Simulation summary

zinc-blende tungsten monocarbide was studied in HSE, where its calculated band gap equals 0.00 eV. Experiment gives WC (P-6m2) a band gap of 0 eV (a metal, no gap). RhCo2Ni [Pmm2] (+0.75% biaxial strain in the (001) plane) was studied in GGA-PBEsol, where its net magnetic moment equals 1.20 μB/atom. Ag2Cu3CoSn2 [No. 6] (at a pressure of 6 GPa) was studied in PET-OMat-S (machine-learned potential), where its volume equals 15.0 Å³/atom. Sc4SnTe3 [No. 221] (in the Sc4GeTe3 lattice) was studied in HSE, where its calculated band gap equals 0.00 eV. FeNi9Zn2 [P4/mmm] was studied in PET-OMat-S (machine-learned potential), where its formation energy equals -0.11 eV/atom. Na2ScBiSe2S2 [P2/m] (+0.5% biaxial strain in the (001) plane) was studied in LAK (remark: doubtful), where its mean electron effective mass equals 0.85 m_e. LiCu3ZrTe4 [No. 215] was studied in PET-OMat-S (machine-learned potential), where its volume equals 26.5 Å³/atom. Pd2FeCo [No. 44] was studied in DFT-LDA (remark: without LO-TO splitting), where its highest zone-center phonon frequency equals 298 cm-1. Within BEEF-vdW, Mo5Pt4Mn [No. 123] (remark: doubtful: it includes the strain energy of another functional's geometry) is found to have a formation energy of -0.14 eV/atom. TiMnCoGa [No. 216] (-2.4% isotropic strain within the (001) plane) was studied in GGA-PBEsol, where its net magnetic moment equals 0.23 μB/atom. Within revTPSS, Ag2TcF6 [No. 164] (remark: doubtful: the average over energy may be far from the value at the Fermi level itself, and can even change the other way) is found to have a density of states within about 0.2 eV of the Fermi level of 1.617 states/eV per atom. MgNi2Al [No. 194] was studied in EAM (force field), where its bulk modulus equals 102 GPa.